DFT results

* C8H10FeN4O6S2 [P-1]: r2SCAN+rVV10 incompressibility 33 GPa
* Ca2YbSbO6 [Pc]: r2SCAN shifted to the HSE06 gap refractive index in the long-wavelength limit 1.77, high-frequency dielectric constant 3.15, 589 nm refractive index 1.79, long-wavelength birefringence 0.028, Δn at 589 nm 0.029, νd 64